r2SCAN meta-GGA gives Ta segregated at the Σ9 (114)[1-10] symmetric tilt grain boundary in bcc W (substituting for W 2.9 Å from the boundary plane, one solute atom per 0.85 nm²) (remark: this method missed its lab check) an impurity segregation energy with respect to the substitutional position in bulk W (negative = attractive) of 0.06 eV.